Computed values

trigonal Zn2MgLaSi2 in P-3m1, no. 164 was studied in r²SCAN, where its rigidity modulus equals 37.5 GPa, its Young's modulus equals 96.9 GPa, its Poisson's ratio (μ) equals 0.29, its density equals 5.07 g/cm3, its B equals 77.3 GPa and its universal anisotropy index (5G_V/GR + KV/KR − 6) equals 1.3.
Within r2SCAN+rVV10, monoclinic C3H3NOS2 in P2_1/c, no. 14 is found to have a rigidity modulus of 6.8 GPa, a Young's modulus of 17.5 GPa, a Poisson's ratio (μ) of 0.28, a density of 1.73 g/cm3, a B of 12.9 GPa and a universal anisotropy index (5G_V/GR + KV/KR − 6) of 2.8.
Within r²SCAN, RhIrZnGa in F-43m is found to have a rigidity modulus of 103 GPa, a Young's modulus of 267 GPa, a Poisson's ratio (μ) of 0.30, a density of 13.3 g/cm3, a B of 227 GPa and a universal anisotropy index (5G_V/GR + KV/KR − 6) of 0.11.
When K2FeO4 (Pnma) is measured, the density is 2.829 g/cm³. Within r2SCAN+U, orthorhombic potassium ferrate(VI) in Pnma, no. 62 is found to have a rigidity modulus of 15.4 GPa, a Young's modulus of 39.8 GPa, a Poisson's ratio (μ) of 0.29, a density of 2.89 g/cm3, a B of 31.3 GPa and a universal anisotropy index (5G_V/GR + KV/KR − 6) of 0.37.